WMoSO3, sheet | revPBE (remark: doubtful) | electron affinity 3.96 eV